DFT results

At the rev-vdW-DF2 level, the bond-breaking step that turns adsorbed ScI₂ into adsorbed ScI plus iodine adatom on Al/Sc-terminated Al₃Sc(111) shows a Sc-I distance in the transition state (breaking bond) of 4.44 Å, a magnitude of the transition state's imaginary frequency (rigid slab) of 32 cm-1, a net Bader charge on the adsorbate in the transition state of -0.03 e and a zero-point correction to the forward barrier of -0.01 eV.